First-principles data

We ran PBEsol+D3(BJ) on Ga3 In1 P1 Sb3 (space group P3m1, No. 156) (-1% uniaxial deformation along [1-100]) and found that its density of states N(E) averaged over approximately E<sub>F</sub> ± 0.2 eV is 0.081 states/eV per atom.